Computed values

Compound & Symmetry & Theory & Result \\
\hline
AlThI & P-3m1 & r²SCAN+rVV10 & density of states at the Fermi level with spin-orbit coupling 0.38 per eV per atom \\
CaOs2P2 & I4/mmm & DFT (r2SCAN) & density of states at the Fermi level with spin-orbit coupling 0.28 per eV per atom; SOC-corrected cohesive energy 5.60 eV/atom \\
Pt2PdSn & I-4m2 & DFT (r2SCAN) & density of states at the Fermi level with spin-orbit coupling 0.40 per eV per atom \\
Nb12IrAl3 & Pmmm & DFT (r2SCAN) & density of states at the Fermi level with spin-orbit coupling 0.98 per eV per atom; SOC-corrected cohesive energy 6.15 eV/atom \\
BaIr2Sn4 & Pnma & DFT (r2SCAN) & density of states at the Fermi level with spin-orbit coupling 0.32 per eV per atom \\
Ba3SrAu4 & Im-3m & DFT (r2SCAN) & density of states at the Fermi level with spin-orbit coupling 0.73 per eV per atom \\
Ba2PdPaO6 & P4/mmm & DFT (r2SCAN) & density of states at the Fermi level with spin-orbit coupling 0.08 per eV per atom \\
YRh2Bi2 & Pmmn & DFT (r2SCAN) & density of states at the Fermi level with spin-orbit coupling 0.56 per eV per atom \\
PdBiAs2 & C2/m & DFT (r2SCAN) & density of states at the Fermi level with spin-orbit coupling 0.38 per eV per atom \\
TiTaMo2 & P4/mmm & DFT (r2SCAN) & density of states at the Fermi level with spin-orbit coupling 1.36 per eV per atom \\
Ba8Bi10O27 & R-3 & DFT (r2SCAN) & density of states at the Fermi level with spin-orbit coupling 0.07 per eV per atom \\
Pd2AuAl2 & Cmc21 & DFT (r2SCAN) & density of states at the Fermi level with spin-orbit coupling 0.32 per eV per atom \\
LaIr2Sn4 & Pnma & DFT (r2SCAN) & density of states at the Fermi level with spin-orbit coupling 0.25 per eV per atom \\
CuAgAu & P21/m & DFT (r2SCAN) & density of states at the Fermi level with spin-orbit coupling 0.26 per eV per atom \\
Am3Si4 & Immm & DFT (r2SCAN) & density of states at the Fermi level with spin-orbit coupling 1.00 per eV per atom \\
NiAu2Zn5 & I4/mmm & DFT (r2SCAN) & density of states at the Fermi level with spin-orbit coupling 0.25 per eV per atom \\